We ran HSEsol on the (001) surface of PdNi4Cu4 (I4/mmm) (film thickness 7.1 Å) and found that its net moment is 0.39 μB/atom.
When the (110) surface of Ti4WMn5 (P4/mmm) (8.3 Å film) is calculated with PBEsol, the net moment is 0.40 μB/atom.
When Mn2CuCoSe4 (P-42m) is calculated with WC (remark: doubtful), the net moment is 0.75 μB/atom.
We ran r2SCAN on a (110)-oriented slab of HfTiMoNi (~9 Å thick, outermost Ni replaced by Co) (remark: doubtful) and found that its net moment is 0.14 μB/atom.
When Ba2FeNbO6 (Fm-3m) is calculated with MGGAC (remark: not the ground state), the net moment is 0.50 μB/atom.
When the (100) surface of CaCo2B2N (I4/mmm) (5.1 Å film) is calculated with PBEsol, the net moment is 0.03 μB/atom.
We ran PBEsol+SOC on the (010) surface of HoH2O2Cl (P2_1/m) (film thickness 3.6 Å) and found that its net moment is 0.65 μB/atom.
When the (110) surface of FeCo2Ni (P4mm) (film thickness 3.5 Å) is calculated with BEEF-vdW, the net moment is 1.80 μB/atom.
We ran LDA on the (10-10) surface of Co2Ag (P-3m1) (film thickness 9.1 Å) and found that its net moment is 1.10 μB/atom.
When the (001) surface of USb (Fm-3m) (15.2 Å film) is calculated with PBEsol (remark: doubtful), the net moment is 1.36 μB/atom.
When the (10-10) surface of Ni5Al (P-62m) (film thickness 11.2 Å) is calculated with HISS, the net moment is 0.57 μB/atom.
When Ag2RhAu (Cmmm) is calculated with PBEsol, the net moment is 0.12 μB/atom.